- B2 Ga2 N3 Sb1 (R3m, rhombohedral): DFT-PBEsol formation energy -0.08 eV atom⁻¹
- Nb3 Ta4 (I4/mmm, tetragonal): DFT-PBEsol formation energy 0.00 eV atom⁻¹
- Cu2 Sn4 V1 Zr1 (P4mm, tetragonal): DFT-r2SCAN formation energy -0.06 eV atom⁻¹
- Cd1 La1 P1 Se1 (R-3m, rhombohedral): DFT-PBEsol formation energy -1.04 eV atom⁻¹
- Cu1 Mg3 N1 (Pm-3m, cubic): DFT-r2SCAN formation energy -0.32 eV atom⁻¹
- Ru7 Sc1 Zr1 (Cm, monoclinic): WC (remark: doubtful: it includes the strain energy of another functional's geometry) formation energy -0.08 eV atom⁻¹
- Ag1 Br3 Cl1 Fe1 (P1, triclinic): MACE-MPA-0 (machine-learned potential) formation energy -0.69 eV atom⁻¹
- Ge1 P8 Si5 (Cc, monoclinic): DFT (LDA) (remark: doubtful: it includes the strain energy of another functional's geometry) formation energy 0.02 eV atom⁻¹
- Zr2AgGa3 (R-3m): DFT-HSE06 (remark: doubtful: it includes the strain energy of another functional's geometry) formation energy -0.46 eV atom⁻¹
- Cu1 F4 La1 (P4/mmm, tetragonal): DFT-PBEsol formation energy -2.93 eV atom⁻¹
- In6 Si1 Sr2 (P-3m1, trigonal): DFT-r2SCAN formation energy -0.32 eV atom⁻¹
- CaB2O4 (Cccm): DFT-PBEsol formation energy -2.74 eV atom⁻¹ [expt.: CaB2O4 (Pbcn): formation enthalpy = -2031 kJ/mol (298 K)]